Computed values

Formula; Space group; Functional; Remark; Total magnetic moment per atom [μ_B/atom]
Al₂Cu₂Mn₂Ba₅As₆Te₂; No. 119; r2SCAN meta-GGA; -; 0.0
AgTaSb2Te6; P-1; r²SCAN+rVV10; -; 0.0
BaMnTaO5; C2/m; r²SCAN+U; -; 0.0
MoCrB4; P3m1; r2SCAN meta-GGA; the magnetic order is undecided; 0.0
PtMnMgCuSe₄; No. 164; r²SCAN+rVV10; the magnetic order is undecided; 0.1
HfCaO; No. 8; r2SCAN meta-GGA; -; 0.0
GaPt₂IrMn₄; No. 119; r2SCAN meta-GGA; -; 0.0
BaY2Mg2C3; P-1; r2SCAN meta-GGA; the magnetic order is undecided; 0.0